At the r²SCAN level, an O atom (neighbours Ga at 1.89 Å (which has 6 O), In at 2.11 Å (5 O), In at 2.26 Å (4 O); 2.88 Å from the defect) at an O vacancy (charge 0; the missing O was bonded to 2 In and 1 Ga; nearest metals Ga at 1.7 Å, In at 1.9 Å, In at 2.7 Å, In at 3.5 Å and In at 3.6 Å) in InGaZnO<sub>4</sub> in the amorphous state (remark: not checked against measurements; a learned potential made the glass; with the core hole its sign may differ) shows an initial-state O 1s core-level binding energy shift relative to the O average in the defect-free film of -0.92 eV and an O 1s BE shift (initial state only, same atom, defective minus pristine) of -0.27 eV.